Calculations on a neutral chromium vacancy (V_Cr) in cubic Ta₂CrFe [No. 225] (32-atom cell) with r²SCAN yield a density of states N(E) averaged over approximately EF ± 0.4 eV of 0.529 states/eV per atom. With r²SCAN, we obtain for La5ZrZn6Sn6 [P31m] (close pair) a density of states N(E) averaged over approximately EF ± 0.4 eV of 0.346 states/eV per atom and a pair interaction energy (negative = attractive) of -0.599 eV. Calculations on a neutral native palladium interstitial (Pdᵢ) in trigonal Ca₂Pd₉Sb₄ [No. 164] (45-atom cell) with optB88-vdW yield a density of states N(E) averaged over approximately EF ± 0.4 eV of 0.488 states/eV per atom. With GGA-PBEsol, we obtain for Ni2AuSn4 [R-3m] a density of states N(E) averaged over approximately EF ± 0.4 eV of 0.369 states/eV per atom. With r²SCAN, we obtain for substitutional palladium on the gold site (Pd_Au) (next to 2 Au and 8 Cu) in tetragonal Au₅Cu₄Al [No. 123] (1 in 20) a density of states N(E) averaged over approximately EF ± 0.4 eV of 0.281 states/eV per atom. Calculations on tetragonal Pt₃Al [No. 127] with GGA-PBEsol yield a density of states N(E) averaged over approximately EF ± 0.4 eV of 0.525 states/eV per atom. With HSE, we obtain for tetragonal Cu₈P [No. 139] a density of states N(E) averaged over approximately EF ± 0.4 eV of 0.236 states/eV per atom. Calculations on tetragonal TiAu₂ [No. 139] with DFT-LDA yield a density of states N(E) averaged over approximately EF ± 0.4 eV of 0.755 states/eV per atom and a maximum local spin moment of 0.000 Bohr magnetons.